r²SCAN ΔSCF on r²SCAN+rVV10 geometries gives a surface W atom (bonded to 2 H and 10 W; level with the adsorbate-free surface's top heavy atom) beside reacted PH3 (split into HP (on W) and 2 × H (on W)) on bare W(110) surface (at a coverage of 0.88/nm²) (remark: its lab check passed, but had no case like this; other products may be lower) a core-level W 4f7/2 binding energy (from the Fermi level, calibrated to one measured line) of 31.29 eV, a core-level W 4f7/2 binding-energy shift (relative to the substrate's own line) of -0.10 eV, an initial-state part of the W 4f7/2 shift (relative to the substrate's own line) of 0.03 eV and a final-state (screening) part of the W 4f7/2 shift (relative to the substrate's own line) of -0.13 eV.